Calculated properties

compound	space group	system	expt.	theory	result
ScAgW₂O₈	I-4m2, No. 119	at 7.5 GPa	-	r²SCAN	calculated minimum direct energy gap 1.506 eV
Ba5Sb2OS	P4/mmm	-	-	DD-RSH-CAM	calculated minimum direct energy gap 1.355 eV
Sb₂S₃	P2₁/c, No. 14	-	Sb2S3 (Pnma): smallest direct gap = 1.72 eV (single crystal, direct, optical absorption)	rVV10	calculated minimum direct energy gap 1.330 eV
Mg2CdZnSe4	Cm	-	-	HSE06	calculated minimum direct energy gap 2.591 eV; reciprocal of the direction-averaged inverse hole effective mass 0.444 m_e; isotropic shear modulus μ (Hill approximation) 18.63 GPa; Hill Young's modulus E_H 49.88 GPa; ν_H 0.339; longitudinal wave speed c_L in a polycrystal 4.218 km s⁻¹
Cd₄S₃Te	R3m, No. 160	-	-	HSE06	calculated minimum direct energy gap 0.671 eV
SnZrCl₆	R-3, No. 148	-	-	HSE06	calculated minimum direct energy gap 3.365 eV
InGa₂AlSb₄	R3m, No. 160	-	-	HSE06	calculated minimum direct energy gap 0.422 eV
HgZn₄SSe₄	R3m, No. 160	-	-	HSE12s	calculated minimum direct energy gap 1.302 eV
Ti2SiGe3	P3m1	-	-	HSE06	calculated minimum direct energy gap 0.866 eV
Sn₂Cd₂SSe₃	R3m, No. 160	-	-	HSEsol	calculated minimum direct energy gap 0.513 eV
Li₃Tl₂Br₅	C2/m, No. 12	+1% biaxial strain in the (001) plane	-	HSE06	calculated minimum direct energy gap 4.304 eV
Cs₂PdClBr₃	Amm2, No. 38	-	-	evGW@r²SCAN	calculated minimum direct energy gap 4.911 eV